First-principles data

Q: What does PET-OMat-S (machine-learned potential) give for strontium calcium telluride (SrCaTe4) [#125] (-0.8% [110] uniaxial strain)?
A: The elastic strain energy is 0.549 meV/atom and the axial stress under uniaxial loading (tensile positive) is -0.663 GPa.

Q: What does M11 give for Cd4ZnSTeSe3 [C2]?
A: The theoretical E_gap is 6.47 eV.

Task: estimate the SevenNet-0+D3(BJ) (machine-learned potential) result for CdGa2AsPO7 [#146].
Answer: frequency of the lowest Γ-point optical mode (negative values denote imaginary frequencies) -80.07 1/cm

Task: estimate the MGGAC result for the Ti-Mo-Al compound Ti3Mo2Al [#123].
Answer: DOS within ~0.2 eV of E_F 0.937 states/eV per atom

Q: What does DFT-r2SCAN give for 15R-ZnS [R3m] (-1.5% uniaxial strain along [0001])?
A: The effective mass of electrons is 0.20 m0.
Experiment gives unstrained ZnS (hexagonal (C6v)) an electron mass of 0.28 m_e (single crystal).

Task: estimate the OFR2 result for calcium indium aluminum selenide (CaInAlSe4) [#82] (+1% isotropic strain within the (100) plane).
Answer: effective mass of electrons 0.30 m0

Q: What does DFT-r2SCAN give for magnesium cadmium zinc telluride (MgCd2Zn3Te6) [#8]?
A: The reciprocal of the direction-averaged inverse hole effective mass is 0.270 m0.

Task: estimate the MACE-MPA-0 (machine-learned potential) result for calcium gold arsenide (CaAuAs) [#187] (+2.4% strain along [1-100], no Poisson relaxation).
Answer: elastic strain energy 4.982 meV/atom and axial stress under uniaxial loading (tensile positive) 2.755 GPa

Task: estimate the PET-OMat-S (machine-learned potential) result for cadmium tin selenide (CdSn4Se5) [#139].
Answer: frequency of the lowest Γ-point optical mode (negative values denote imaginary frequencies) -35.28 1/cm

Q: What does PET-OMat-S (machine-learned potential) give for yttrium hafnium nitride (Y2Hf3N4) [#164]?
A: The elastic constant C44 is 99.09 GPa, the isotropic Poisson ratio (VRH) is 0.237, the longitudinal sound velocity v_l (polycrystalline) is 5.730 km s⁻¹, the aggregate shear-wave velocity V_S is 3.363 km s⁻¹ and the elastic Debye temperature θ_D is 458.6 K.

Task: estimate the DFT-r2SCAN result for LaTlSeTe [#187].
Answer: bulk modulus 36 GPa

Task: estimate the DFT-r2SCAN result for CoRh3Sb4P4 [P1] (remark: doubtful).
Answer: reciprocal of the direction-averaged inverse hole effective mass 0.256 m0

Q: What does rVV10 give for C7H5P [Pc]?
A: The effective mass of electrons is 2.14 m0.

Task: estimate the vdW-DF3-opt2 result for the Ta-Nb compound TaNb4 [#12].
Answer: theoretical E_gap 0.00 eV

Task: estimate the SevenNet-l3i5 (machine-learned potential) result for Nb2SeS [#25] (ordered, space group Pmm2, 25% unlike pairs).
Answer: average volume per atom 17.4 Å^3/atom

Q: What does DFT (LDA) give for lanthanum osmium gallium carbide (LaOs2Ga2C) [#123]?
A: The frequency of the lowest Γ-point optical mode (negative values denote imaginary frequencies) is 101.7 1/cm.

Task: estimate the DFT-r2SCAN result for the Hf-Pd compound HfPd5 [#65].
Answer: D_calc 12.64 g cm⁻³, mean nearest-neighbour distance 2.775 angstrom, cell parameter a 3.992 angstrom, cell parameter along the b axis 11.72 angstrom, length of lattice vector c 3.992 angstrom and average distance from the Hf site to its 12 nearest neighbors 2.793 angstrom

Task: estimate the DFT-r2SCAN result for nickel gold silver germanide (Ni3Au2AgGe2) [#38].
Answer: theoretical E_gap 0.00 eV

Task: estimate the r²SCAN+D3(BJ) result for C8H28F6N2O4V2 [#2] (pressurized to 0.5 GPa).
Answer: first-shell H bond distance (max.) 1.087 angstrom and volumetric change -2.584 %

Q: What does rMS-RPBEl give for GeSi9C2 [#156] (same cell size and shape as SnSi9C2)?
A: The DOS within ~0.4 eV of E_F is 0.101 states/eV per atom.

Task: estimate the DFT-PBEsol result for ilmenite LiNbO3 (+1.5% [1-100] uniaxial strain).
Answer: elastic strain energy 1.117 meV/atom and axial stress under uniaxial loading (tensile positive) 2.229 GPa

Task: estimate the PET-MAD-S 1.6 (machine-learned potential) result for Mg2In4AlZnSn4 [#23] (-1% isotropic strain within the (010) plane).
Answer: average volume per atom 24.5 Å^3/atom

Task: estimate the r²SCAN+D3(BJ)-ATM result for La4PSe3 [I4/mmm] (+2.25% biaxial strain in the (001) plane, other dimensions held).
Answer: theoretical E_gap 0.00 eV

Task: estimate the HISS result for V3In [P63/mmc] (remark: doubtful: the average over energy may be far from the value at the Fermi level itself, and can even change the other way).
Answer: DOS within ~0.2 eV of E_F 0.683 states/eV per atom